Simulation summary

optB88-vdW//rev-vdW-DF2 run on reaction Mo(PhMe)2* → Mo(cyclo[C(CH2)CHCHCHCHCH])(PhMe)* + H* on Mo(110) precovered with 9.1 O per nm², 1.75 nm² cell (remark: the same calculation in rev-vdW-DF2 missed its lab check on clean surfaces' barriers; the barrier may be too high, as the path starts above the reactants' lowest state; the layer rearranges into a higher form than its reference, and a lower one may exist; any barrier to entering the layer is left out) finished: apparent activation barrier, referenced to the gas-phase reactant = -0.36 eV
rev-vdW-DF2 run on reaction Rh(acac)(cod)* → Rh(cyclo[CH2CH2CHCHCH2CHCHCH])(acac)* + H* on Rh(211) precovered with 5.6 Al per nm², 1.78 nm² cell, acac: acetylacetonate, cod: 1,5-cyclooctadiene (remark: this method missed its lab check on clean surfaces' barriers) finished: apparent activation barrier, referenced to the gas-phase reactant = -1.97 eV
optB88-vdW//rev-vdW-DF2 run on the reaction CH3CH2I* → CH3CHI* + H* on Ru(0001) precovered with 1.9 chd per nm², 1.59 nm² cell, chd: 1,3-cyclohexadiene (remark: the same calculation in rev-vdW-DF2 missed its lab check on clean surfaces' barriers; any barrier to entering the layer is left out; only an estimate, as no saddle converged; further bonds break past the saddle; the top lies below the separated reactants or products) finished: apparent activation barrier, referenced to the gas-phase reactant = -0.63 eV
RPBE//rev-vdW-DF2 run on reaction Ir(EtCp)(chd)* → Ir(cyclo[C(CHCH3)CHCHCHCH])(chd)* + H* on Ir(211) precovered with 7.7 CO per nm², 1.82 nm² cell, chd: 1,3-cyclohexadiene (remark: the barrier may be far too high, as the path may not begin at the reactant's lowest pose) finished: apparent activation barrier, referenced to the gas-phase reactant = 4.98 eV
rev-vdW-DF2 run on reaction Ru(Me-amd)2(CO)2* → Ru(Me-amd)2(CO)* + CO* on Al-terminated RuAl(100) precovered with 14.9 Al per nm², 1.61 nm² cell, Me-amd: N,N'-dimethylacetamidinate (remark: this method missed its lab check on clean surfaces' barriers; the saddle has no imaginary mode on a rigid slab; the surface itself rearranges; the layer is metastable; an earlier saddle may be higher) finished: apparent activation barrier, referenced to the gas-phase reactant = -1.37 eV
r²SCAN+rVV10//rev-vdW-DF2 run on SiH₃N(CH₃)₂* → SiH₂N(CH₃)₂* + H* on Ru/Si-terminated RuSi(110) (CsCl-type) with 7.2 Cl per nm² already adsorbed, 0.97 nm² cell (remark: the same calculation in rev-vdW-DF2 missed its lab check on clean surfaces' barriers; the barrier may be too high, as the path starts above the reactants' lowest state; the surface itself rearranges; the layer rearranges into a higher form than its reference, and a lower one may exist) finished: apparent activation barrier, referenced to the gas-phase reactant = -0.86 eV, ETS(covered) − ETS(clean), both relative to the gas phase = 1.29 eV
rev-vdW-DF2 run on SiH₃N(CH₃)₂* → SiH₂N(CH₃)₂* + H* on I-precovered, Si-terminated tetragonal MoSi₂(112) (5.6 I/nm²), 1.24 nm² cell (remark: this method missed its lab check on clean surfaces' barriers; the surface itself rearranges; the layer rearranges into a higher form than its reference, and a lower one may exist; the search may have missed a lower arrangement of the layer; any barrier to entering the layer is left out) finished: apparent activation barrier, referenced to the gas-phase reactant = 0.13 eV
r²SCAN+rVV10//rev-vdW-DF2 run on splitting of Al(C₂H₅)₃* into Al(C₂H₅)₂* and C₂H₅* on the aluminum-terminated (110) face of Al₃Ti already carrying 7.1 adsorbed bromine atoms per square nanometer, 1.4 nm² cell (remark: the same calculation in rev-vdW-DF2 missed its lab check on clean surfaces' barriers; the layer has a lower arrangement that the search missed; the surface itself rearranges; the search may have missed a lower arrangement of the layer; may include a further rebuilding of the surface; only an estimate, as no saddle converged) finished: apparent activation barrier, referenced to the gas-phase reactant = 0.59 eV